Calculated properties

Formula & Symmetry & Functional & Result \\
\hline
MgNiP2O7 & P1 & r2SCAN+U, with HSE06's ε∞ & largest longitudinal piezoelectric voltage coefficient 95.4 mV m/N; largest coupling of a longitudinal thickness vibration 5.1 % \\
orthorhombic LiFeO$_2$ & Pna2$_1$, no. 33 & r2SCAN+U, with HSE06's ε∞ & largest longitudinal piezoelectric voltage coefficient 112.3 mV m/N; largest coupling of a longitudinal thickness vibration 6.1 %; largest coupling of a shear thickness vibration 7.5 %; largest harvesting figure e31,f²/ε 5.9 GPa \\